DFT results

Q: What does r2SCAN give for an O vacancy occupied by a single H atom in a-InGaZnO4 (H bound to Ga/Zn at 1.61/1.83 Å, q = +1, no O closer to H than the one at 2.61 Å) (remark: a learned potential made the glass; this method's wavenumbers just missed their lab check)?
A: The maximum harmonic vibrational wavenumber of H is 1742 1/cm and the net charge on H by Bader partitioning is -0.44 e.